With the Bethe-Salpeter equation (on r2SCAN's bands, from G0W0's gap), with any spin-orbit correction, we obtain for Ba3Sn2O6 (R3c) (gap: G0W0) a first bright exciton energy with spin-orbit correction of 3.32 eV.